Calculated properties

Calculations on monoclinic NbCr₂MnO₈ (space group Cm, #8) with r2SCAN meta-GGA yield a Nb-site bond length averaged over the 6 nearest neighbours of 1.984 Å.